First-principles data

With r²SCAN, we obtain for an extra Pd atom in amorphous Ta50N32O18 (relaxed from the largest voids, mean over sites) (remark: a learned potential made the glass) a Bader charge of Pd (at the easiest hop's saddle) of -0.21 e, a Bader volume of Pd (at the easiest hop's saddle) of 19.6 Å³, a magnetic moment of Pd (at the easiest hop's saddle) of 0 μB and a distance from Pd to its nearest atom (at the easiest hop's saddle) of 2.23 Å.
Calculations on interstitial Pd in amorphous TiN (largest-void insertion with ionic relaxation, mean of the per-site values) with r²SCAN (remark: a learned potential made the glass) yield a Bader charge of Pd (at rest) of -0.44 e.
Calculations on a surface Pd atom (bonded to 9 Pd, and to Hf of the adsorbate; level with the adsorbate-free surface's top heavy atom; one of 2 alike) beside intact adsorbed Hf(NMe2)4 on pristine palladium (111) substrate (surface coverage 0.95 nm⁻²) with r2SCAN on r2SCAN+rVV10 geometries yield a Bader charge of Pd (ground state) of -0.24 e and a Bader charge of Pd (with the core hole, counting its charge) of 0.00 e.